Calculated properties

BaSr₂Hg₃ (P3̄m1) / TPSS (remark: doubtful: it includes the strain energy of another functional's geometry) / energy of mixing ΔE_mix (reference states: SrHg and BaHg, both in space group Pm3̄m) 4.499 meV per atom